non-polar orthorhombic (Pbcn) HfO2 with Gd on 6.25% of the cation sites and Ta on 6.25% of the cation sites, stress-free, one quasi-random Hf28Gd2Ta2O64 cell by r2SCAN+rVV10 => effective number of nearest neighbors of Gd 5.8, average length of bonds to Gd 2.255 angstrom, effective number of nearest neighbors of Hf 5.8, average length of bonds to Hf 2.080 angstrom, effective number of nearest neighbors of Ta 5.7, average length of bonds to Ta 1.987 angstrom
antipolar orthorhombic (Pbca) ZrO2 with Gd on 6.25% of the cation sites and F on 3.12% of the anion sites, stress-free, one quasi-random Zr30Gd2O62F2 cell by r2SCAN+rVV10 => effective number of nearest neighbors of Gd 7.0, average length of bonds to Gd 2.284 angstrom, effective number of nearest neighbors of Zr 6.8, average length of bonds to Zr 2.151 angstrom, effective number of nearest neighbors of O 3.4, average length of bonds to O 2.153 angstrom